DFT results

According to r2SCAN+D4, Ga3AlN3Sb (Cm) (biaxially strained by +2.4% in the (001) plane) has an E_strain of 8.581 meV atom⁻¹ and a mean in-plane stress (negative in compression) of 3.912 GPa.